With r²SCAN+rVV10, we obtain for monolayer MoS₂ with 11.5 × 10¹⁴ cm⁻² of adsorbed oxygen (1.40 nm^2 surface supercell) (remark: a rebuilt layer, which a real surface needn't reach; from a provisional projection) a mean ICOHP of the intact back bonds to S before the modification (surface Mo bonded to 1 O of the added atoms) of -3.46 eV and a mean ICOHP of the intact back bonds to S after the modification (surface Mo bonded to 1 O of the added atoms) of -3.55 eV.